First-principles data

binary-encounter-Bethe (BEB) theory on G0W0 levels//ωB97X-D3(BJ) predicts that gaseous MoF3Cl3 (name: trichlorotrifluoromolybdenum) (remark: not checked against measurements) has a Maxwellian electron-impact ionization rate coefficient at Te = 2 eV of 1.8e-16 m³/s, a Maxwellian electron-impact ionization rate coefficient at Te = 3 eV of 2e-15 m³/s, a Maxwellian electron-impact ionization rate coefficient at Te = 5 eV of 1.7e-14 m³/s and a Maxwellian electron-impact ionization rate coefficient at Te = 10 eV of 1e-13 m³/s.

binary-encounter-Bethe (BEB) theory on G0W0 levels//ωB97X-D3(BJ) gives gaseous Ir(cod) (name: (1,5-cyclooctadiene)iridium) (remark: not checked against measurements) a Maxwellian electron-impact ionization rate coefficient at Te = 2 eV of 2.8e-15 m³/s, a Maxwellian electron-impact ionization rate coefficient at Te = 3 eV of 1.4e-14 m³/s, a Maxwellian electron-impact ionization rate coefficient at Te = 5 eV of 6.5e-14 m³/s and a Maxwellian electron-impact ionization rate coefficient at Te = 10 eV of 2.7e-13 m³/s.